Computed values

(110) face of bare molybdenum, ordered monolayer of the thiol C11H24OS (R-SH → RS* + ½ H2, R = 11-hydroxyundecyl), molecular coverage 4.77 nm⁻², 1 per periodic cell
functional: rev-vdW-DF2
remark: this kind of calculation missed its lab check; such changes were mostly too negative
Φ_coated − Φ_uncoated: -2.75 eV

(100) face of bare copper, ordered monolayer of the phosphonic acid C10H6F17O3P (R-PO(OH)2 → RPO3* + H2, R = 1H,1H,2H,2H-perfluorodecyl), molecular coverage 2.25 nm⁻², 1 per periodic cell
functional: BEEF-vdW on rev-vdW-DF2 geometries
remark: this kind of calculation missed its lab check; such changes were mostly too negative
Φ_coated − Φ_uncoated: 1.59 eV